Formula & Space group & Case & Theory & Remark & Result & experiment \\
\hline
rhombohedral Ti$_{2}$PbBiO$_{6}$ & #146 & sheet, 1 layer & LDA & - & density of states within about 0.2 eV of the Fermi level 0.703 states/eV per atom & - \\
tetragonal CoAgAl$_{2}$(110) & #123 & 6.1 Å film & PBE & - & net moment 0.2 μB/atom & - \\
rhombohedral HfSiC$_{2}$ & #160 & neutral Hf-on-Si antisite defect, under +2.25% of biaxial strain in the (0001) plane (on the ordered crystal's own axes), 28-atom cell & LDA & - & computed widest gap near the Fermi level 0.951 eV; computed gap between filled and empty levels 0.951 eV & - \\
tetragonal Zr$_{2}$CN(110) & #123 & 4.7 Å film & PBE & - & work function 2.7 eV & - \\
monoclinic FeTeS & #14 & - & PBE & - & energy of formation -0.1 eV/atom & - \\
orthorhombic Li$_{2}$SiO$_{3}$ & #36 & neutral Li-on-Si antisite defect, 48-atom cell & LAK & - & net spin moment of the cell 3 μB; largest spin moment on one atom 1.019 μB & - \\
cerussite (PbCO$_{3}$) & - & (001) face, 8.6 Å film & PBE & - & computed smallest direct gap 3.245 eV & bulk PbCO3 (Pnma): band gap 4.4 eV \\
orthorhombic RbAuS(100) & #63 & 16.5 Å film & PW91 & - & computed smallest direct gap 1.887 eV & - \\
monoclinic ordered NiGe$_{0.5}$Si$_{0.5}$(001) & #4 & 9.2 Å film & PBEsol & - & mean distance to the nearest neighbour 2.287 Å; distance between the film's outermost nuclei 8.497 Å; shortest distance between two atoms 2.184 Å & - \\
Cs2NF & - & (100) film, about 7 Å thick (on the ordered crystal's own axes), with Na for the outermost Cs & PBEsol & - & work function 1.2 eV & - \\
anatase IrO$_{2}$ & #141 & neutral H in an interstitial position, 30-atom cell, O-rich & r2SCAN+D3(BJ)-ATM & doubtful: it includes the strain energy of another functional's geometry & defect formation energy -0.3 eV & - \\
orthorhombic ordered Zr$_{0.5}$Ti$_{0.5}$Si$_{2}$(010) & #38 & 7.2 Å film & r2SCAN & - & work function 4.4 eV & - \\
CsCl-type CsBr & - & - & r2SCAN & - & shear modulus (Hill average) 9.45 GPa; Young's modulus (Hill average) 23.59 GPa; elastic constant C11 30.76 GPa; elastic constant C12 8.01 GPa; elastic constant C44 8.35 GPa; Poisson's ratio (Hill average) 0.248 & shear modulus 8.8 GPa (cubic, 293 K, polycrystal average from single-crystal data), Young's modulus 22.7 GPa (polycrystal, 260 K, Hill average computed from single-crystal elastic constants), C11 31.37 GPa (single crystal, 220 K), C12 7.8 GPa (300 K), C44 7.5 GPa (single crystal, 293 K, ultrasonic), Poisson's ratio 0.26 (cubic, 293 K, polycrystalline average calculated from single-crystal elastic data) \\
Pd4GeSi & P-6 & Ga substituting for Ge (site 3 of 3), 1 in 6 & r2SCAN & doubtful: it includes the strain energy of another functional's geometry & substitution energy -0.4 eV & - \\
monoclinic TaVNb$_{2}$O$_{10}$ & #6 & - & PBE & - & volume 17 Å³/atom & - \\
NiAs-type CrTe & - & - & PBE & - & lattice constant a 4.128 Å; lattice constant c 6.293 Å; density 6.422 g/cm³; mean distance to the nearest neighbour 2.856 Å; shortest distance between two atoms 2.856 Å & a = 3.98, c = 6.21 Å (NiAs type (B8)) \\